Calculated properties

When LaRhGe3 (I4mm) is calculated with r2SCAN, the elastic tensor component C11 is 182 GPa, the elastic tensor component C12 is 62.8 GPa, the elastic tensor component C13 is 72.2 GPa, the elastic tensor component C33 is 172 GPa, the elastic tensor component C44 is 48.7 GPa and the elastic tensor component C66 is 49.9 GPa. When Na₂ZnSi₂O₆ (No. 15) is calculated with r2SCAN, the electron effective mass m* is 0.48 mₑ. When Cs₂UI₄Cl₂ (No. 12) is calculated with r²SCAN+U, the effective valence band density of states (300 K) is 3.3e+19 cm⁻³, the E(VB) − E(VB−1) in the spin channel of the valence-band maximum is 0.19 eV and the absolute energy difference between the majority- and minority-spin VBMs is 0.38 eV. We ran r2SCAN on RhIr₈ (No. 139) and found that its formation energy per atom is -0.01 eV atom⁻¹.